First-principles data

formula  method  remark  nearest-neighbor distance from adsorbate Co to surface Co [Å]  shortest N-Co distance (adsorbate N, surface Co) [Å]  intra-adsorbate Co–O bond length [Å]  intra-adsorbate N–O bond length [Å]
Co(NO)/Co(0001)  rev-vdW-DF2  a ligand is bound by another atom than usual  2.25  1.85  1.97  1.31